Computed values

| Formula | Symmetry | Case | Theory | Remark | Result |
|---|---|---|---|---|---|
| Cu2TiSe2Te | Imm2 | +3% biaxial strain in the (001) plane, other dimensions held | GGA-PBEsol | doubtful: the gap is so narrow that the bands may be inverted | hole mass (harmonic mean over directions) 0.542 m_e |
| CsRbP2O5 | P1 | - | GGA-PBEsol | doubtful | hole mass (harmonic mean over directions) 5.906 m_e |
| Mg2CdS2Te | Cmc21 | +4.5% biaxial strain in the (001) plane | r²SCAN | doubtful | hole mass (harmonic mean over directions) 1.181 m_e |
| AuScO2 | R-3m | - | GGA-PBEsol | - | hole mass (harmonic mean over directions) 0.349 m_e; shear modulus (Hill average) 43.27 GPa; Young's modulus (Hill average) 118.4 GPa; elastic constant C11 209.0 GPa; elastic constant C12 76.76 GPa |
| Ca2Hf2S3O3 | Fmm2 | on the lattice of Ca2Ti2S3O3 | GGA-PBEsol | doubtful | hole mass (harmonic mean over directions) 2.152 m_e |
| MgPb3TeS2Se | P1 | at 1.5 GPa | r²SCAN | - | hole mass (harmonic mean over directions) 0.263 m_e |
| In3AlGaP2As3 | Pm | -0.8% uniaxial strain along [001] | r²SCAN | - | hole mass (harmonic mean over directions) 0.154 m_e; energy relative to the unstrained cell 0.550 meV/atom; uniaxial stress, positive in tension -0.907 GPa |
| tetragonal tungstic oxide | P4/nmm | - | GLLB-SC | doubtful | hole mass (harmonic mean over directions) 1.212 m_e |